With HSE06, we obtain for a tantalum-for-aluminum substitution (Ta(Al)) in AlN (aluminum nitride) (charge +1, spin 1/2, about Cs symmetry, nucleus: Al with 4 N at 1.87 to 1.91 Å, 3.03 Å from the atom with the most spin) (remark: the sign means little, as η is near 1) a ²⁷Al quadrupolar coupling constant of 4.66 MHz and an asymmetry parameter of the electric-field-gradient (EFG) tensor of 0.96.
Calculations on SiHCl2 adsorbed on Co/Si-terminated CoSi(100) precovered with 13.7 Si per nm² (1.17 nm² cell) with RPBE//rev-vdW-DF2 (remark: the same calculation in rev-vdW-DF2 missed its lab check on clean surfaces) yield a ΔE_form with HCl, SiH₄ and H₂ gases as the energy reference of -1.95 eV and a ΔΔE_ads vs. clean surface (positive = weaker binding) of 0.06 eV.
Calculations on adsorption structure of WCl₅ on bare, non-hydroxylated β-Ga₂O₃(010) (coverage 0.73 per nm², intact) with rev-vdW-DF2//r2SCAN+rVV10 (remark: not checked against measurements; the surface is metastable, as it has a lower form; at best metastable, as a reacted form is lower in r2SCAN+rVV10; a bond of the surface opens) yield a ΔE_ads (negative means binding) of -3.34 eV.
With HISS, we obtain for an arsenic vacancy defect (Vac(As)) in AlAs (aluminum arsenide) (net spin 0 μB at charge +1 and 1 μB at charge 0) (remark: one charge is never the lowest (negative U); such values missed their lab check) a relaxation energy in charge state +1, from the equilibrium geometry of charge state 0 of 0.67 eV, a Huang-Rhys parameter for charge state +1, from the relaxed geometry of charge state 0 of 43, an energy of the effective phonon mode at charge +1, 1D configuration coordinate for the +1/0 transition of 15 meV, a relaxation energy in charge state 0, from the equilibrium geometry of charge state +1 of 0.48 eV, a Huang-Rhys parameter for charge state 0, from the relaxed geometry of charge state +1 of 31 and an energy of the effective phonon mode at charge 0, 1D configuration coordinate for the +1/0 transition of 15 meV.
Calculations on aqueous Si-Si hydrolysis in SiGe modeled as the SiF₃-Si(SiH₃)(GeH₃)₂ cluster (3 further explicit waters, in pure water, associative path) with ωB97M-V/SMD//B3LYP-D4 (remark: this method missed its lab check) yield a ΔE‡_elec(gas) contribution to ΔG‡ (25 °C) of 76.9 kJ/mol, an implicit-solvent correction to the activation free energy at 25 °C of -51.4 kJ/mol, a ΔZPE term of the free-energy barrier ΔG‡ at 25 °C of 2.7 kJ/mol, a thermal enthalpy contribution to ΔG‡ at 25 °C of -0.9 kJ/mol and a −TΔ‡S (25 °C) of 46.0 kJ/mol.
Calculations on a free-standing 1.27 nm thick (110) film of Al₃Zr (zirconium trialuminide) (space group I4/mmm) (D023 structure, 9 atomic layers, both faces Al-terminated) with RPBE on rescaled r2SCAN geometries (remark: this method missed its lab check on elements' work functions) yield a WF of 4.01 eV.
With HISS, we obtain for interstitial N₂ in a-InGaZnO₄ (cooling rate 270 K/ps) (mean over sites beside voids) (remark: a learned potential made the glass; not checked against measurements; a lower hop is often missed; one hop doesn't show how mobile it is) a lowest barrier for an elementary N₂ migration step at charge 0 of 2.00 eV.
Calculations on In on Ga's site next to Zn on Ga's site in wurtzite GaN (space group P63mc) (charge 0, spin 1/2, about Cs symmetry) with PBEsol on HSE06 geometries yield a spin population summed over all Ga atoms of 0.00 electrons, a spin population summed over all In atoms of 0.00 electrons, a spin population summed over all N atoms of 0.95 electrons and a spin population summed over all Zn atoms of 0.04 electrons.
Calculations on the nitrogen-chlorine pair (N(C)–Cl(C)) in 4H-silicon carbide (4H polytype, charge +1, spin 1/2, on the hexagonal site of C and the hexagonal site of C, about C1 symmetry, nucleus: N with 3 Si at 1.75 to 1.78 Å, part of the defect, 5.06 Å from the atom with the most spin) with r2SCAN on HSE06 geometries yield a C_Q(¹⁴N) of -2.07 MHz and a Voronoi spin population of the atom of 0.002 electrons.
With r²SCAN, we obtain for Bi diffusion along the coincidence interface of Cu(111) with bcc Ta(110) (matched at 14:10 surface cells, rotated by 10.2°, Ta strained by 3.1% and -2.7%) (remark: this method missed its lab check; an idealized interface) a relative stability of substitutional Bi (energy above the lowest-energy Bi state there) of 0.01 eV and an energy difference between the substitutional Bi–vacancy pair on Cu sites and the most stable state of Bi there of 0.00 eV.
Calculations on a Zn atom (bonded to 4 O; 3.82 Å from the defect) at interstitial H (charge +1; as a hydroxyl; nearest metals In at 2.4 Å, Zn at 2.4 Å, In at 2.7 Å, Zn at 2.7 Å and In at 2.7 Å) in amorphous indium-zinc oxide (1:1 In:Zn) with r²SCAN (remark: such values missed their lab check; a learned potential made the glass) yield a ⁶⁷Zn NMR quadrupolar coupling parameter C_Q of 15.0 MHz and an EFG tensor asymmetry of 0.34.
Calculations on an O atom (neighbours Ga at 1.99 Å (which has 6 O), In at 2.22 Å (4 O), In at 2.23 Å (6 O), In at 2.36 Å (4 O); 2.64 Å from the defect) at interstitial H (charge -1; as H on metal; nearest metals In at 1.8 Å, In at 2.0 Å, Ga at 2.4 Å, Ga at 3.3 Å and Ga at 3.6 Å) in amorphous indium-gallium oxide (2:1 In:Ga) with r²SCAN (remark: not checked against measurements; a learned potential made the glass; usually not the lowest form at this charge; without the cell's charged background, about 0.2 eV higher per unit of positive charge; with the core hole its sign may differ) yield an initial-state chemical shift of the O 1s binding energy from its mean in the defect-free film of -0.69 eV and an initial-state oxygen 1s core-electron binding energy minus that of the same atom without the defect of -0.84 eV.